Calculated properties

We ran DFT-r2SCAN on LaInGe₂ [No. 123] and found that its interband ε2 (0.5 eV) is 77, its interband ε2 (0.75 eV) is 54, its interband ε2 (1 eV) is 42, its interband ε2 (1.25 eV) is 36, its interband ε2 (1.5 eV) is 25 and its interband ε2 (2 eV) is 16.